optB88-vdW predicts that AuPd2Zn (space group I4/mmm, No. 139) has an E_f of -0.33 eV/atom.

r2SCAN+SOC gives CaMgAgAuGa (space group C2221) an E_f of -0.46 eV/atom.